Ta2RuN3 in #189, (10-10) slab, 8.9 Å film by r2SCAN => work function φ 4.74 eV
In3B2PAs4 in Imm2, (100) surface, 7.6 Å film by r2SCAN => work function φ 4.51 eV
TiPt3 in #139, (100) slab, 7.8 Å film by r2SCAN => nearest-neighbor distance averaged over all atoms 2.648 angstrom, vertical distance between the film's topmost and bottommost nuclei 5.896 angstrom, smallest interatomic separation 2.597 angstrom
Nb2ReWSe8 in #8 by rVV10 (remark: doubtful: the average over energy may be far from the value at the Fermi level itself, and can even change the other way) => N(E) within ~0.4 eV of EF 0.388 states/eV per atom
Pt4Ni in #87, (110) slab, 4.3 Å film by HSE06 => calculated energy gap 0.00 eV
Nb2V3Mo2 in #166, (10-11) slab, 7.5 Å film by r2SCAN => work function φ 3.74 eV
CaCu2Al2 in #139 by r²SCAN+D3(BJ) => N(E) within ~0.4 eV of EF 0.461 states/eV per atom
BeGeAs2 in I-42d, (110) surface, 3.8 Å film by PBEsol => surface energy σ 0.76 J m-2
V2WSi6 in #21, Vac_W^×, 36-atom cell by rev-vdW-DF2 => N(E) within ~0.4 eV of EF 0.405 states/eV per atom
SnWMoS6, V_S^× (next to 1 Mo and 2 Sn) in a sheet, 27-atom cell, from the pure elements by LAK (remark: doubtful: it includes the strain energy of another functional's geometry) => defect formation enthalpy ΔHf 1.02 eV
LuHCl, V_Cl^× in a sheet, 24-atom cell by optB88-vdW (remark: doubtful) => work function φ 3.90 eV
AgAlSe2O8 in #12 by DD-RSH-CAM => calculated largest energy gap near the Fermi level 6.458 eV, calculated energy of the lowest unoccupied state relative to the highest occupied state 6.458 eV
BaSr2Zn4 in #71, (100) slab, 11.0 Å film by N12 => work function φ 2.67 eV
InSbSe, Pb substituting for Sb (site 2 of 2) in a sheet, 1 in 12 by HSEsol (remark: doubtful) => electron affinity χ 4.78 eV
VMo3Ge8 in #71 by r2SCAN => heat of formation -0.10 eV/atom
Ir3Co in Imm2, (100) surface, 8.1 Å film by MACE-MPA-0 (machine-learned potential) => surface energy σ 2.73 J m-2
μ-phase Ta6Ni7 by PBEsol => lowest zone-centre optic mode frequency (negative when imaginary) 63.49 cm⁻¹
Pt in Fm-3m by LDA => N(E) within ~0.4 eV of EF 1.480 states/eV per atom
Rh2Pt9Au in #123, Zn_Rh, 1 in 4 by vdW-DF2 => N(E) within ~0.4 eV of EF 1.550 states/eV per atom
SrHOCl in #186, (11-20) slab, 4.1 Å film by HSE06 => calculated smallest valence-to-conduction band gap at the same k-point 5.707 eV
Hf2Rh2Au in #127, (100) slab, 11.0 Å film by r2SCAN => work function φ 3.77 eV
CaAlAsO in P63mc by HSE06 => lattice parameter a 3.897 angstrom, b-axis lattice constant 6.750 angstrom, lattice parameter c 11.33 angstrom, density ρ 3.519 g cm⁻³, nearest-neighbor distance averaged over all atoms 2.076 angstrom, mean nearest-neighbor distance dNN(Al) 1.749 angstrom
MgMnZn6 in Amm2, (010) surface, 8.3 Å film by PET-OMat-S (machine-learned potential) => surface energy σ 0.84 J m-2
FeRh2Co in I-4m2, (100) surface, 3.6 Å film by PBEsol => calculated energy gap 0.00 eV
HgRhF6 in #148, Au_Hg, 1 in 4 by r²SCAN+D3(BJ)-ATM => net spin magnetization integrated over the cell 5 Bohr magnetons, maximum atom-resolved spin moment 0.868 Bohr magnetons
HfNiGe2 in #31, (100) slab, 5.8 Å film by r2SCAN => nearest-neighbor distance averaged over all atoms 2.459 angstrom, vertical distance between the film's topmost and bottommost nuclei 4.472 angstrom, smallest interatomic separation 2.269 angstrom
KNaTiF6 in #149, K_i^×, 27-atom cell by PBEsol => net spin magnetization integrated over the cell 1 Bohr magnetons, maximum atom-resolved spin moment 0.260 Bohr magnetons
TiCo2Ni3Al4 in P4mm, Zn substituting for Al (site 2 of 4), 12.5% Zn by r2SCAN => N(E) within ~0.4 eV of EF 0.531 states/eV per atom, degree of spin polarisation around EF 12.99 %, net spin magnetization integrated over the cell 1.852 Bohr magnetons, maximum atom-resolved spin moment 0.519 Bohr magnetons
ZrTaC2 in #129, (001) slab, 9.1 Å film by HLE17 (remark: doubtful: the run may have ended in a false, metastable or unconverged electronic or spin state) => work function φ 3.94 eV
Na2Te3Mo3O16 in #5 by HSE06 => lattice parameter a 10.47 angstrom, b-axis lattice constant 11.43 angstrom, lattice parameter c 7.332 angstrom
MgZn2N2 in #164, (11-20) slab, 9.9 Å film by HSE06 => calculated smallest valence-to-conduction band gap at the same k-point 1.468 eV
MgCd5STe5 in #156, S_Te^× (site 3 of 5), 36-atom cell, from the pure elements by r2SCAN => defect formation enthalpy ΔHf -0.40 eV